{"compound": "Mg6Ir2Ag", "space_group": "P-3m1", "method": "r²SCAN", "N(E) within ~0.4 eV of E_F [states/eV per atom]": 0.370}
{"compound": "Ag2HgGeS3Te", "space_group": "Cm, no. 8", "method": "mBEEF", "remark": "doubtful: it includes the strain energy of another functional's geometry", "E_form [eV atom⁻¹]": -0.23}
{"compound": "NaAg3HfS4", "space_group": "P-43m, no. 215", "system": "Hg substituting for Na (Hg_Na), 1 in 4", "method": "r2SCAN0", "remark": "doubtful", "computed maximum gap around the Fermi energy [eV]": 1.827}
{"compound": "La3CSb", "space_group": "Pm-3m, no. 221", "system": "Sr substituting for La (Sr_La), 1 in 24", "method": "HSE", "ΔE_sub [eV]": 0.53}
{"compound": "V3PO7", "system": "film, in (11-20) orientation,, about 8 Å thick (on the ordered crystal's own axes), with Mn for the outermost V", "method": "PBEsol+DMFT", "computed band gap E_g [eV]": 0.98}
{"compound": "Cu3Au-type Pt3In", "system": "Au substituting for In (Au_In), 1 in 8", "method": "vdW-DF2", "N(E) within ~0.4 eV of E_F [states/eV per atom]": 0.917}
{"compound": "LaZr2Ir2", "space_group": "I4/mmm, no. 139", "system": "neutral antisite La on the Zr sublattice (La_Zr), 25-atom cell, from the pure elements", "method": "r2SCAN+SOC", "remark": "doubtful: it includes the strain energy of another functional's geometry", "ΔE_f [eV]": 1.34}
{"compound": "Pt3Ni(11-20) surface", "space_group": "R-3m, no. 166", "system": "6.8 Å film", "method": "HSE03", "workfunction [eV]": 4.80}
{"compound": "MgPb2SnSe4", "space_group": "C2/m, no. 12", "method": "r²SCAN", "average volume per atom [Å3/atom]": 26.8}
{"compound": "Sc4GaN5", "space_group": "Immm", "method": "SCAN+rVV10", "directional harmonic mean hole mass ⟨1/m_h*⟩⁻¹ [m_0]": 0.421}
{"compound": "Sn2Se3", "space_group": "R-3m", "system": "sheet, 1 layer", "method": "PBEsol+D3(BJ)", "N(E) within ~0.2 eV of E_F [states/eV per atom]": 0.397}
{"compound": "Sr2NiO3Cl", "space_group": "P4/nmm, no. 129", "method": "r²SCAN", "average volume per atom [Å3/atom]": 15.3}
{"compound": "BaCuN", "space_group": "P-1, no. 2", "system": "neutral N vacancy (V_N) (site 2 of 2), 36-atom cell", "method": "LDA+U", "computed HOMO-LUMO gap [eV]": 0.000}
{"compound": "MgCdZnS3(10-10) surface", "space_group": "P63mc, no. 186", "system": "10.3 Å film", "method": "LDA", "IP [eV]": 4.24}
{"compound": "Mg2Rh2Zn(101) surface", "space_group": "P4/mbm, no. 127", "system": "13.2 Å film", "method": "HSE", "computed band gap E_g [eV]": 0.00}
{"compound": "δ-MoN", "space_group": "P63mc, no. 186", "system": "Cr substituting for Mo (Cr_Mo) (site 1 of 2), 1 in 16", "method": "OFR2", "ΔE_sub [eV]": 0.10}